Crystal, Symmetry, System, Method, Remark, Result
disilicon carbide (Si2C), No. 10, "(010) facet, 7.7-Å-thick slab", SCAN+rVV10, doubtful: it includes the strain energy of another functional's geometry, surface formation energy 2.1 J/m^2
ScTaN2, No. 194, -, PET-MAD-S 1.6 (machine-learned potential), -, formation energy per atom -1.9 eV/atom
CaCo4In6, No. 121, -, PBEsol, -, magnetic moment per atom 0.3 μB/atom
In3Se, No. 166, -, LDA, -, N(E) within ~0.2 eV of EF 0.380 states/eV per atom; average Fermi velocity 9.292 10⁵ m/s
ZrIn2Al, No. 139, "(100) facet, 6.2-Å-thick slab", PBEsol, -, N(E) within ~0.2 eV of EF 0.701 states/eV per atom
MoW2O8, No. 38, "W-site vanadium (7-fold site), 1/6 substitution", BLYP, doubtful: it includes the strain energy of another functional's geometry, substitutional energy -0.6 eV
MgCdHgS3, No. 8, "Hg-site Al (Al_Hg) (site 2 of 2), 1/4 substitution", HSE06, -, computed widest gap in the density of states around EF 1.984 eV; computed energy separation between the highest filled and lowest empty states 0.000 eV
ZrNb2VN4, Pmm2, -, SCAN+rVV10, doubtful: it includes the strain energy of another functional's geometry, formation energy per atom -1.4 eV/atom
B-diniobium pentoxide, No. 15, "Nb-site Ge (Ge_Nb), 1/8 substitution", PBEsol, -, computed energy separation between the highest filled and lowest empty states 0.053 eV
Fe3Ge2, No. 166, "(10-11) facet, 4.2-Å-thick slab", r²SCAN, doubtful, surface formation energy 1.3 J/m^2
BaPtTeO6, No. 149, "(11-20) facet, 10.5-Å-thick slab", optPBE-vdW, doubtful: it includes the strain energy of another functional's geometry, surface formation energy 1.4 J/m^2
Sr2AlBiO6, I4/m, "(100) surface, 11.1 Å film", HSE06, -, ionization potential 6.6 eV
VPt2SSe5, No. 8, -, rVV10, -, computed band gap Eg 0.0 eV
Sc3BiSeS5, P21/m, -, PBEsol, -, "E_mix (ref. Sc3BiS6 and Sc3BiSe6, both P21/m) -1.478 meV atom⁻¹"
CdHgTe2, No. 122, "(110) facet, 11.5-Å-thick slab", MACE-MPA-0 (machine-learned potential), -, surface formation energy 0.1 J/m^2
ScZrIn, I4mm, "(100) surface, 8.2 Å film", HSE06, doubtful: it includes the strain energy of another functional's geometry, surface formation energy 1.6 J/m^2
W2MoSiC4, No. 156, -, SevenNet-l3i5 (machine-learned potential), -, formation energy per atom 0.3 eV/atom
BaInP, -, "(100) slab, thickness: approx. 8 Å, indexing: ordered cell", r²SCAN, doubtful, N(E) within ~0.2 eV of EF 0.331 states/eV per atom
BaIrAs2, Cmcm, "(100) surface, 11.5 Å film", r2SCAN+D3(BJ)-ATM+SOC, -, electron work function 3.3 eV
LaAuS2, No. 57, "neutral Cu at an interstitial site (Cu_i), 32-atom simulation cell, with respect to the elemental phases", r²SCAN, -, E_f 1.6 eV
Ti6Bi2P, No. 189, "(10-10) facet, 12.5-Å-thick slab", r2SCAN+D3(BJ), -, electron work function 4.0 eV
NbWMo2Si2Ge6, No. 44, -, PBEsol, -, formation energy per atom -0.3 eV/atom
In3Ga3N2As4, No. 8, "N-site C (C_N), 1/6 substitution", PBEsol, -, computed energy separation between the highest filled and lowest empty states 0.000 eV
MnCo5Zn2, No. 139, -, HSE06, doubtful: it includes the strain energy of another functional's geometry, formation energy per atom 0.0 eV/atom
cubic barium zirconium oxide, No. 221, "O-site As (As_O), 1/24 substitution", PBEsol0, -, computed energy separation between the highest filled and lowest empty states 1.864 eV; net spin magnetic moment per cell 1 μB; maximum atom-resolved spin moment 0.425 μB
GaAlNSb, Cc, -, PBEsol, -, formation energy per atom -0.3 eV/atom
B2 CoFe, -, "Fe-site Si (Si_Fe), 1/16 substitution", r²SCAN, -, lattice parameter a 2.834 Å; average of the 8 shortest interatomic distances from the doping site 2.450 Å; volumetric strain based on volume per atom -0.436 %
ZrRhNiIn, F-43m, "neutral Zr vacancy, 32-atom cell, from the pure elements", SevenNet-0 (machine-learned potential), -, E_f 2.2 eV
Au2Ag3Cu2, No. 65, "(110) facet, 12.0-Å-thick slab", r²SCAN, -, electron work function 4.4 eV
scheelite-type strontium molybdate(VI), No. 88, "Mo-site Ti (Ti_Mo), 1/4 substitution", r²SCAN, doubtful, substitutional energy 2.3 eV
CoPbO6At, No. 149, "(11-20) facet, 7.8-Å-thick slab", SOGGA, doubtful: it includes the strain energy of another functional's geometry, surface formation energy 0.7 J/m^2
Sc2NiAl, No. 123, "(110) facet, 6.8-Å-thick slab", r²SCAN, -, surface formation energy 1.5 J/m^2